DFT results

With LAK on r2SCAN geometries, we obtain for an H atom (neighbours Zn at 1.57 Å (which has 4 O), In at 1.98 Å (5 O); nearest O at 2.42 and 2.63 Å) at interstitial H (charge -1; as H on metal; nearest metals Zn at 1.6 Å, In at 2.0 Å, In at 2.7 Å, Ga at 3.1 Å and In at 3.4 Å) in amorphous multicomponent oxide with In, Ga and Zn cations in a mole ratio of 3:1:1 (remark: such values missed their lab check, which had only other elements; a learned potential made the glass; usually not the lowest form at this charge) a quadrupolar coupling C_Q(²H) of 0.071 MHz and a η (EFG) of 0.43.
With r2SCAN molecular dynamics, we obtain for the recoil ejection of O from the surface of initially bare Ge(100), with buckled dimers (p(2×2)), then modified (added O: 0.8 per nm²) (kick along the outward normal to the O atom, which has 2 O-Ge bonds to the surface and is outermost, 1.28 nm² cell at 0 K, one trajectory after a recoil of 7.036 eV) a peak pull-back force F_max(O) of 4.36 eV/Å, a displacement of O along the outward surface normal at the maximum restoring force of 1.15 angstrom, a θ_exit (from the surface normal, as the O comes clear) of 25 °, a parallel kinetic energy E∥ of O on clearing the surface of 0.11 eV, a slab KE as O clears the surface of 0.70 eV and a maximum atomic displacement in the slab as the O atom clears the surface of 0.65 angstrom.